Computed values

compound  system  functional  remark  C_Q(⁶⁷Zn) [MHz]
amorphous-phase InGaZnO<sub>4</sub>  Zn atom (bonded to 5 O; to 4 O without the defect; 3.76 Å from the defect) at an O vacancy holding one H (charge +1; as H on metal; the missing O was bonded to 1 In, 1 Ga and 1 Zn; nearest metals In at 1.9 Å, Ga at 2.3 Å, Zn at 2.4 Å, In at 2.8 Å and In at 3.4 Å)  LAK on r2SCAN geometries  such values missed their lab check; a learned potential made the glass  37.1
a-InGaZnO (In:Ga:Zn = 1:3:2)  Zn atom (bonded to 4 O; 3.98 Å from the defect) at an O vacancy (charge 0; the missing O was bonded to 1 In, 1 Ga and 2 Zn; nearest metals Ga at 1.5 Å, Zn at 1.5 Å, Zn at 2.3 Å, In at 2.7 Å and Ga at 3.4 Å)  HSE06 on r2SCAN geometries  such values missed their lab check; a learned potential made the glass  31.8